Ca16LaMo15O48 (P1) / r2SCAN+U / maximum atomic magnetic moment μ_max: 1.12 Bohr magnetons / magnetic polarization J: 0.06 T / energy of the lowest non-ferromagnetic order relative to the ferromagnetic state: -37 meV per magnetic atom